| Formula | System | Functional | Remark | ¹⁷O NMR quadrupolar coupling parameter C_Q [MHz] |
|---|---|---|---|---|
| amorphous gallium-zinc oxide (1:1 Ga:Zn) | O atom (bonded to 1 Ga and 2 Zn; 1.68 Å from the defect) at an O vacancy (charge +2; the missing O was bonded to 2 Ga and 1 Zn; nearest metals Zn at 1.5 Å, Ga at 2.1 Å, Ga at 2.9 Å, Zn at 3.1 Å and Ga at 3.3 Å) | LAK on r2SCAN geometries | such values missed their lab check; a learned potential made the glass; includes a lasting rearrangement of the glass | 4.41 |